Computed values

With BEEF-vdW, we obtain for rhombohedral ZrMoTiTe6 [#146] (remark: doubtful: the cell and its end members may not have kept one structure) a mixing enthalpy with respect to R-3 Mo2TiTe6 and R-3 Zr2TiTe6 of 20.14 meV per atom.